Simulation summary

Q: What does rev-vdW-DF2 give for the band of the Si-Si stretch of SiH2 bonded to two Si (mixed with the motion of the slab's own bonds; Si-Si stretch of SiH2 bonded to Si; one mode per cell) at the reacting site after the step Si2H6(g) → Si2H5* + H* (at the two atoms of one dimer (bare Si and bare Si)) on clean 2×1-reconstructed Si(001) surface (computational cell 2.4 nm² in area) (remark: not checked against measurements; the product may have lower forms)?
A: The absolute IR intensity A per cell (E-field perpendicular to the surface) is 0.0 km/mol.

Task: estimate the DFT-PBEsol result for the band of the antisymmetric C-H stretch of CH3 bonded to N (the lower in wavenumber of 2 such; 2 modes per cell) at the reacting site after the step O-H* + SiMe2(NMe2)2 → O-SiMe(NMe2)2* + CH4 on SiO2(101) (α-cristobalite, 4.9 single silanols/nm²) (computational cell 1.6 nm² in area) (remark: not checked against measurements; the product may have lower forms; rough, from few k-points).
Answer: IR band intensity per simulation cell (sum over both field directions parallel to the surface) 100 km/mol